{"formula": "Li3Cr3V4O10", "sg": "C2/m", "xc": "r2SCAN+U", "V/N [Å3/atom]": 9}